Simulation summary

At the DD-PBE0 on HSE06 geometries level, O-site F complexed with O-site F in rutile TiO2 (charge +1, spin 1/2, about C1 symmetry, nucleus: Ti with 6 O at 2.01 to 2.04 Å, with the most spin) (remark: not checked against measurements; this charge is never the stable one) shows a ⁴⁷Ti quadrupolar coupling constant of 26.9 MHz.